Computed values

trigonal PtZrSe2Te2 (P-3m1, trigonal), neutral hydrogen interstitial (H_i), 24-atom supercell, referenced to the pure elements by rev-vdW-DF2 → formation energy 0.75 eV
cubic lithium calcium germanide Li2CaGe (Fm-3m, cubic), neutral interstitial lithium (Li_i), 64-atom supercell, referenced to the pure elements by HSE06 hybrid DFT (remark: doubtful: it includes the strain energy of another functional's geometry) → formation energy 2.75 eV
rhombohedral magnesium zinc telluride MgZn6Te7 (R3m, rhombohedral), neutral interstitial tellurium (Te_i), 42-atom supercell, referenced to the pure elements by PET-MAD-S 1.6+D3(BJ) (machine-learned potential) → formation energy 1.88 eV
cubic platinum gallium germanide PtGaGe (F-43m, cubic), neutral germanium on the gallium site (Ge_Ga), 24-atom supercell, referenced to the pure elements by SCAN+rVV10 (remark: doubtful: it includes the strain energy of another functional's geometry) → formation energy 0.28 eV